| formula | case | functional | remark | result |
|---|---|---|---|---|
| vacuum-separated Hf0.5Zr0.5O2 (010) slab containing 6 cation planes and constructed from the non-centrosymmetric orthorhombic structure (space group Pca2_1) | polar c axis, alternating Hf and Zr planes, under -1.5% biaxial strain, clean surfaces | one-shot HSE06 on r²SCAN+rVV10 orbitals and geometries | this method missed its lab check; the k-mesh can miss a band edge | IE from the bulk valence band edge (two-face mean) 8.35 eV |
| unsupported 2-cation-layer HfO2 (001) slab cleaved from the monoclinic P21/c phase | uncovered surfaces | HSE06 on r²SCAN+rVV10 geometries | not checked against measurements; it may have no barrier to the lower form; only metastable; the k-mesh can miss a band edge | ionization potential (IP) at the face with the higher vacuum level 7.94 eV; ionization potential (IP) at the face with the lower vacuum level 7.94 eV; EA (higher-vacuum-level surface) 3.08 eV; lower-vacuum-level-side electron affinity 3.07 eV; calculated bandgap (counting any surface states) 4.9 eV |